orthorhombic Al3CoNb2 [#63] was studied in r2SCAN, where its maximum on-site magnetic moment equals 1.14 μ_B, its spontaneous magnetization equals 0.00 T, its absolute spin polarisation at the Fermi level equals 0.00 % and its E(lowest non-FM order) − E(FM) equals -6 meV per magnetic atom. hexagonal AlLaCa [#194] was studied in r2SCAN, where its D_calc equals 3.77 g/cm3, its cohesion energy equals 3.53 eV/atom and its electronic DOS g(E_F) equals 0.184 per eV per atom. rhombohedral InZn4Na3F12 [#146] was studied in HSE06, where its theoretical bandgap energy equals 4.73 eV. Within r2SCAN, tetragonal Ni4Si [#87] is found to have a volume of 10.4 Å³ per atom. rhombohedral ordered Ga1.5Al0.5O3 [#148] was studied in r2SCAN, where its D_calc equals 5.90 g/cm3, its E_hull (compound itself excluded from the hull) equals 21 meV/atom and its cohesion energy equals 5.29 eV/atom. monoclinic Cu4LiO8 [#12] was studied in r2SCAN, where its magnetization M equals 0.00 μB/atom. The (001) surface of TiPt2Cd [Pmmn] was studied in r2SCAN (remark: on (001), next to Pt and Ti), where its H2 dissociated-state energy with the fragments next to each other (r2SCAN meta-GGA) equals -0.32 eV. Within r2SCAN+U, monoclinic K2CuV2O8 [#4] (remark: the magnetic order is undecided) is found to have a magnetization M of 0.08 μB/atom.